1. monoclinic ZrO2 in P21/c, La on Zr's site next to interstitial H, charge -2: r2SCAN (remark: such values missed their lab check) initial-state O 1s binding-energy shift from the perfect crystal (one atom 3.0 Å from the defect's centre) -0.31 eV, initial-state O 1s binding-energy shift from the perfect crystal (one atom 3.2 Å from the defect's centre, the lower in value of 2 sorts there) -0.54 eV, initial-state O 1s binding-energy shift from the perfect crystal (one atom 3.2 Å from the defect's centre, the higher in value of 2 sorts there) -0.30 eV, initial-state O 1s binding-energy shift from the perfect crystal (one atom 3.5 Å from the defect's centre) -0.45 eV, initial-state O 1s binding-energy shift from the perfect crystal (one atom 3.6 Å from the defect's centre) -0.44 eV, initial-state O 1s binding-energy shift from the perfect crystal (one atom 3.7 Å from the defect's centre) -0.55 eV